First-principles data

gaseous AuMe(N2), name: (dinitrogen)(methyl)gold
functional: G0W0@ωB97X-D3(BJ)//ωB97X-D3(BJ)
remark: not checked against measurements
electron binding energy of occupied level 1, numbered downward from the highest with degenerate levels taken together: 9.2 eV
electron binding energy of occupied level 2, numbered downward from the highest with degenerate levels taken together: 10.8 eV
electron binding energy of occupied level 3, numbered downward from the highest with degenerate levels taken together: 11.7 eV
electron binding energy of occupied level 4, numbered downward from the highest with degenerate levels taken together: 13.7 eV
electron binding energy of occupied level 5, numbered downward from the highest with degenerate levels taken together: 17.2 eV
electron binding energy of occupied level 6, numbered downward from the highest with degenerate levels taken together: 17.8 eV

gaseous SiH2(OH2), name: aquadihydridosilicon
functional: G0W0@ωB97X-D3(BJ)//ωB97X-D3(BJ)
electron binding energy of occupied level 1, numbered downward from the highest with degenerate levels taken together: 8.2 eV
electron binding energy of occupied level 2, numbered downward from the highest with degenerate levels taken together: 11.1 eV
electron binding energy of occupied level 3, numbered downward from the highest with degenerate levels taken together: 14.3 eV
electron binding energy of occupied level 4, numbered downward from the highest with degenerate levels taken together: 16.0 eV
electron binding energy of occupied level 5, numbered downward from the highest with degenerate levels taken together: 18.3 eV